DFT results

According to HSE06, interstitial H in cubic BAs (F-43m) (in its lowest form at each charge) (remark: not checked against measurements) has an algebraically smallest eigenvalue of Pij, the elastic dipole tensor, in the +1 charge state with EF at the valence-band edge (positive if the crystal expands) of 4.3 eV, an intermediate principal component of the defect elastic dipole in charge state +1, Fermi energy at the valence-band maximum, positive for a defect that expands the host of 4.3 eV and a highest principal component of the elastic dipole tensor, P_max (charge state +1, Fermi level at the valence band maximum, positive for expansion of the host) of 12.2 eV.
According to RPBE, the As–vacancy complex (AsSi–VSi) in CaF2-type cobalt disilicide (in the lowest-energy configuration along its migration path) (remark: a rival form or path lies close; not checked against measurements) has a minimum principal component of the elastic dipole tensor (positive = expansive) of -2.2 eV, an intermediate eigenvalue of the elastic dipole tensor (positive for lattice expansion) of -2.2 eV and a maximum eigenvalue of the elastic dipole tensor Pij (positive = expansive) of 1.0 eV.
At the r2SCAN level, Y on Zr's site in ZrSiO4 (I41/amd) (in its lowest form at each charge) (remark: not checked against measurements) shows an algebraically smallest eigenvalue of Pij, the elastic dipole tensor, in the -1 charge state with EF at the valence-band edge (positive if the crystal expands) of 11.5 eV, an intermediate principal component of the defect elastic dipole in charge state -1, Fermi energy at the valence-band maximum, positive for a defect that expands the host of 11.5 eV and a highest principal component of the elastic dipole tensor, P_max (charge state -1, Fermi level at the valence band maximum, positive for expansion of the host) of 12.7 eV.
At the r2SCAN level, an O-site vacancy (VO) in monoclinic zirconium(IV) oxide (P21/c, No. 14) (ground-state structure at each charge state q) (remark: the supercell may bias an open shell's anisotropy; not checked against measurements) shows an algebraically smallest eigenvalue of Pij, the elastic dipole tensor, in the +1 charge state with EF at the valence-band edge (positive if the crystal expands) of -3.7 eV, an intermediate principal component of the defect elastic dipole in charge state +1, Fermi energy at the valence-band maximum, positive for a defect that expands the host of -1.1 eV and a highest principal component of the elastic dipole tensor, P_max (charge state +1, Fermi level at the valence band maximum, positive for expansion of the host) of 0.4 eV.
According to r2SCAN, the O–O complex (O_i–O_i) in A-type lanthanum sesquioxide (ground-state structure at each charge state q) (remark: not checked against measurements) has an algebraically smallest eigenvalue of Pij, the elastic dipole tensor, in the -4 charge state with EF at the valence-band edge (positive if the crystal expands) of 17.2 eV, an intermediate principal component of the defect elastic dipole in charge state -4, Fermi energy at the valence-band maximum, positive for a defect that expands the host of 25.3 eV and a highest principal component of the elastic dipole tensor, P_max (charge state -4, Fermi level at the valence band maximum, positive for expansion of the host) of 34.6 eV.
According to r2SCAN, Be on a lattice site (BeC) in diamond (carbon) (ground-state structure at each charge state q) (remark: the spin is unsure) has a lowest eigenvalue of the elastic dipole tensor in charge state 0 (positive for lattice expansion) of 8.4 eV, an intermediate eigenvalue of the elastic dipole tensor in charge state 0 (positive for lattice expansion) of 10.4 eV and an elastic dipole tensor, max. principal value (q = 0, > 0 for expansion) of 17.4 eV.
At the HSEsol level, the Sn–Zn complex (SnIn–ZnGa) in indium gallium zinc oxide (P2/m, No. 10) (cation-ordered structure, lowest-energy configuration for each charge state) (remark: not checked against measurements) shows a lowest eigenvalue of the elastic dipole tensor in charge state 0 (positive for lattice expansion) of -0.3 eV, an intermediate eigenvalue of the elastic dipole tensor in charge state 0 (positive for lattice expansion) of 1.0 eV and an elastic dipole tensor, max. principal value (q = 0, > 0 for expansion) of 2.4 eV.
According to PBEsol, an interstitial H atom (H_i) in red copper oxide (Pn-3m, No. 224) (in the lowest-energy configuration along its migration path) (remark: not checked against measurements) has an algebraically smallest eigenvalue of Pij, the elastic dipole tensor, in the +1 charge state with EF at the valence-band edge (positive if the crystal expands) of 0.3 eV, an intermediate principal component of the defect elastic dipole in charge state +1, Fermi energy at the valence-band maximum, positive for a defect that expands the host of 0.3 eV and a highest principal component of the elastic dipole tensor, P_max (charge state +1, Fermi level at the valence band maximum, positive for expansion of the host) of 1.4 eV.
At the DD-r2SCAN level, the B–C complex (BSi–CSi) in β-trisilicon tetranitride (P63/m, No. 176) (ground-state structure at each charge state q) (remark: the pair may not be bound; not checked against measurements) shows an algebraically smallest eigenvalue of Pij, the elastic dipole tensor, in the -1 charge state with EF at the valence-band edge (positive if the crystal expands) of -30.8 eV, an intermediate principal component of the defect elastic dipole in charge state -1, Fermi energy at the valence-band maximum, positive for a defect that expands the host of -29.5 eV and a highest principal component of the elastic dipole tensor, P_max (charge state -1, Fermi level at the valence band maximum, positive for expansion of the host) of -28.6 eV.
At the RPBE level, vanadium on a lattice site in hcp cobalt metal (remark: this method missed its lab check) shows a minimum principal component of the elastic dipole tensor (positive = expansive) of 0.6 eV, an intermediate eigenvalue of the elastic dipole tensor (positive for lattice expansion) of 1.6 eV and a maximum eigenvalue of the elastic dipole tensor Pij (positive = expansive) of 1.6 eV.
At the r2SCAN level, Ru on Al's site in wurtzite AlN (P63mc) (in its lowest form at each charge) (remark: the spin is unsure; not checked against measurements) shows an algebraically smallest eigenvalue of Pij, the elastic dipole tensor, in the -1 charge state with EF at the valence-band edge (positive if the crystal expands) of -4.2 eV, an intermediate principal component of the defect elastic dipole in charge state -1, Fermi energy at the valence-band maximum, positive for a defect that expands the host of 16.2 eV and a highest principal component of the elastic dipole tensor, P_max (charge state -1, Fermi level at the valence band maximum, positive for expansion of the host) of 16.2 eV.
At the DD-r2SCAN level, W on Ge's site in rutile GeO2 (P42/mnm) (in its lowest form at each charge) (remark: the supercell may bias an open shell's anisotropy; not checked against measurements) shows a lowest eigenvalue of the elastic dipole tensor in charge state 0 (positive for lattice expansion) of 9.4 eV, an intermediate eigenvalue of the elastic dipole tensor in charge state 0 (positive for lattice expansion) of 12.8 eV and an elastic dipole tensor, max. principal value (q = 0, > 0 for expansion) of 19.8 eV.
At the DD-r2SCAN level, the Sb–H complex (Sb_Si–H_i) in elemental silicon (ground-state structure at each charge state q) (remark: the pair may not be bound) shows an algebraically smallest eigenvalue of Pij, the elastic dipole tensor, in the +2 charge state with EF at the valence-band edge (positive if the crystal expands) of 11.5 eV, an intermediate principal component of the defect elastic dipole in charge state +2, Fermi energy at the valence-band maximum, positive for a defect that expands the host of 11.7 eV and a highest principal component of the elastic dipole tensor, P_max (charge state +2, Fermi level at the valence band maximum, positive for expansion of the host) of 15.8 eV.
According to DD-r2SCAN, interstitial H next to interstitial H in α-Al2O3 (R-3c) (in its lowest form at each charge) (remark: not checked against measurements) has an algebraically smallest eigenvalue of Pij, the elastic dipole tensor, in the +2 charge state with EF at the valence-band edge (positive if the crystal expands) of 3.9 eV, an intermediate principal component of the defect elastic dipole in charge state +2, Fermi energy at the valence-band maximum, positive for a defect that expands the host of 6.3 eV and a highest principal component of the elastic dipole tensor, P_max (charge state +2, Fermi level at the valence band maximum, positive for expansion of the host) of 28.9 eV.
According to PBEsol, the Si–vacancy complex (SiRh–VRh) in elemental rhodium (in the lowest-energy configuration along its migration path) (remark: this method missed its lab check) has a minimum principal component of the elastic dipole tensor (positive = expansive) of -12.7 eV, an intermediate eigenvalue of the elastic dipole tensor (positive for lattice expansion) of -11.0 eV and a maximum eigenvalue of the elastic dipole tensor Pij (positive = expansive) of -10.6 eV.
According to PBEsol, an interstitial C atom (C_i) in rock-salt zirconium(III) nitride (in the lowest-energy configuration along its migration path) (remark: not checked against measurements) has a minimum principal component of the elastic dipole tensor (positive = expansive) of 10.0 eV, an intermediate eigenvalue of the elastic dipole tensor (positive for lattice expansion) of 22.0 eV and a maximum eigenvalue of the elastic dipole tensor Pij (positive = expansive) of 22.0 eV.